Computed values

- hexagonal diamond Si: HSE06 mean electron effective mass 0.27 electron masses [observed: Si (phase not stated): electron mass = 0.19 m_e (smallest effective mass)]